Calculated properties

According to PBE+D3(BJ), NaLiNbS2 (P3m1, no. 156) has a calculated electronic band gap of 0.00 eV.